Computed values

a Fd3̄m ZnGa₂O₄(111)/P6₃mc InN(101̄0) stack, fit 2 was studied in r2SCAN+rVV10 with HSE06 band edges, where its VBO (film − the substrate) equals -1.97 eV and its CBO (film − the substrate) equals 1.77 eV.

a Pbcn MgNb₂O₆(100)/Pca2₁ HfO₂(210) stack was studied in r2SCAN+rVV10 with HSE06 band edges, where its VBO (film − the substrate) equals -0.488 eV and its CBO (film − the substrate) equals -1.35 eV.

a P4₂/mnm SnO₂(110)/I4/mmm Ba₂ZrO₄(001) stack was studied in r2SCAN+rVV10 with HSE06 band edges, where its VBO (film − the substrate) equals -1.87 eV and its CBO (film − the substrate) equals -3.62 eV.

Within r2SCAN+rVV10 with HSE06 band edges, a P3̄1m CaSb₂O₆(101̄2)/4H SiC(112̄0) stack is found to have a VBO (film − the substrate) of -3.84 eV and a CBO (film − the substrate) of -2.18 eV.

Within r2SCAN+rVV10 with HSE06 band edges, Fm-3m KF(100) on Pm-3m K3OI(100) is found to have a VBO (film − the substrate) of -5.14 eV and a CBO (film − the substrate) of 0.905 eV.

Within r2SCAN+rVV10 with HSE06 band edges, a Fm3̄m CaTe(100)/F4̄3m InSb(100) stack, fit 2 is found to have a VBO (film − the substrate) of -1.19 eV and a CBO (film − the substrate) of 0.745 eV.

a Pnma NdRhO₃(001)/Pnma LaRhO₃(001) stack was studied in r2SCAN+rVV10 with HSE06 band edges (remark: 4f levels left out), where its VBO (film − the substrate) equals -0.0999 eV and its CBO (film − the substrate) equals 0.0161 eV.

Within r2SCAN+rVV10 with HSE06 band edges, a P6₃mc GaN(112̄0)/F4̄3m BN(110) stack is found to have a VBO (film − the substrate) of 0.738 eV and a CBO (film − the substrate) of -1.85 eV.

a Cmc2₁ Ge₂ON₂(110)/P6₃mc AlN(112̄0) stack was studied in r2SCAN+rVV10 with HSE06 band edges, where its VBO (film − the substrate) equals -0.872 eV and its CBO (film − the substrate) equals -2.06 eV.

P-3m1 MgBr2(0001) on P63/mmc WSe2(0001) was studied in r2SCAN+rVV10 with HSE06 band edges, where its VBO (film − the substrate) equals -2.79 eV and its CBO (film − the substrate) equals 1.25 eV.

Within r2SCAN+rVV10 with HSE06 band edges, a R3c LiTaO₃(112̄0)/R3̄c Ba₃W₂O₉(112̄0) stack is found to have a VBO (film − the substrate) of -1.42 eV and a CBO (film − the substrate) of -1.10 eV.

a P4₁2₁2 TeO₂(101)/P4₁2₁2 SiO₂(101) stack was studied in r2SCAN+rVV10 with HSE06 band edges, where its VBO (film − the substrate) equals 1.80 eV and its CBO (film − the substrate) equals -1.63 eV.

Within r2SCAN+rVV10 with HSE06 band edges, an Ia3̄ La₂O₃(110)/F4̄3m GaP(110) stack is found to have a VBO (film − the substrate) of -2.54 eV and a CBO (film − the substrate) of 0.158 eV.

Fm-3m MgO(100) on P-3m1 La2O2S(0001) was studied in r2SCAN+rVV10 with HSE06 band edges, where its VBO (film − the substrate) equals -0.580 eV and its CBO (film − the substrate) equals 2.03 eV.

a P4₂/mnm MgF₂(101)/P2₁ Te₂O₅(101̄) stack, fit 3 was studied in r2SCAN+rVV10 with HSE06 band edges, where its VBO (film − the substrate) equals -2.44 eV and its CBO (film − the substrate) equals 3.86 eV.

a Cmc2₁ Ge₂ON₂(010)/R3̄c TeO₃(101̄1) stack was studied in r2SCAN+rVV10 with HSE06 band edges, where its VBO (film − the substrate) equals 0.699 eV and its CBO (film − the substrate) equals 2.01 eV.

a Fm3̄m KCl(100)/P3₁21 Te(101̄0) stack, fit 2 was studied in r2SCAN+rVV10 with HSE06 band edges, where its VBO (film − the substrate) equals -2.68 eV and its CBO (film − the substrate) equals 3.51 eV.

Fm-3m NaCl(100) on Pa-3 RuS2(100) was studied in r2SCAN+rVV10 with HSE06 band edges, where its VBO (film − the substrate) equals -2.95 eV and its CBO (film − the substrate) equals 1.98 eV.

a Pmc2₁ AlGaN₂(100) [wurtzite (11-20)]/R3̄ ZnSnF₆(011̄2) stack was studied in r2SCAN+rVV10 with HSE06 band edges, where its VBO (film − the substrate) equals 2.58 eV and its CBO (film − the substrate) equals 0.643 eV.

Within r2SCAN+rVV10 with HSE06 band edges, Fm-3m CdF2(111) on Cmcm InVO4(010) is found to have a VBO (film − the substrate) of -1.24 eV and a CBO (film − the substrate) of -0.659 eV.

Within r2SCAN+rVV10 with HSE06 band edges, a Pmc2₁ AlGaN₂(100) [wurtzite (11-20)]/Pmc2₁ AlInN₂(010) [wurtzite (10-10)] stack is found to have a VBO (film − the substrate) of -0.593 eV and a CBO (film − the substrate) of 1.28 eV.

Within r2SCAN+rVV10 with HSE06 band edges, a Fm3̄m CaS(100)/P3̄m1 SrMg₂Bi₂(0001) stack is found to have a VBO (film − the substrate) of -2.94 eV and a CBO (film − the substrate) of -0.107 eV.

Within r2SCAN+rVV10 with HSE06 band edges, Fm-3m NaBr(100) on Fm-3m PbSe(100) is found to have a VBO (film − the substrate) of -2.79 eV and a CBO (film − the substrate) of 2.24 eV.

Within r2SCAN+rVV10 with HSE06 band edges, Pnma CaSnO3(001) on Pbam Bi2Al4O9(010) is found to have a VBO (film − the substrate) of -0.877 eV and a CBO (film − the substrate) of -0.529 eV.

a P2/c MgWO₄(111̄)/P2₁/c ZrO₂(111̄) stack was studied in r2SCAN+rVV10 with HSE06 band edges, where its VBO (film − the substrate) equals -0.880 eV and its CBO (film − the substrate) equals -1.27 eV.

an Ia3̄ Dy₂O₃(110)/P4̄3m Cu₃NbS₄(110) stack was studied in r2SCAN+rVV10 with HSE06 band edges (remark: 4f levels left out), where its VBO (film − the substrate) equals -2.08 eV and its CBO (film − the substrate) equals 0.837 eV.

Within r2SCAN+rVV10 with HSE06 band edges, a Fm3̄m Ar(100)/Cmc2₁ BaZnF₄(110) stack, fit 2 is found to have a VBO (film − the substrate) of -2.29 eV and a CBO (film − the substrate) of 0.958 eV.

Within r2SCAN+rVV10 with HSE06 band edges, a Fm3̄m NaI(110)/P4₂/mnm TiO₂(110) stack, fit 2 is found to have a VBO (film − the substrate) of 1.22 eV and a CBO (film − the substrate) of 2.31 eV.

Within r2SCAN+rVV10 with HSE06 band edges, a Pnma YAlO₃(100)/I4/mcm Ba₃SiO₅(112) stack is found to have a VBO (film − the substrate) of -2.63 eV and a CBO (film − the substrate) of -0.210 eV.

a Fm3̄m ThO₂(110)/Fd3̄m La₂Zr₂O₇(110) stack was studied in r2SCAN+rVV10 with HSE06 band edges, where its VBO (film − the substrate) equals 0.291 eV and its CBO (film − the substrate) equals 0.775 eV.

Within r2SCAN+rVV10 with HSE06 band edges, a P3̄m1 HfS₂(0001)/C2/c SrSiO₃(101̄) stack is found to have a VBO (film − the substrate) of 2.41 eV and a CBO (film − the substrate) of -2.20 eV.

Within r2SCAN+rVV10 with HSE06 band edges, a Fm3̄m Rb₂O(100)/Pnna GeAsSe(001) stack is found to have a VBO (film − the substrate) of 1.28 eV and a CBO (film − the substrate) of 1.75 eV.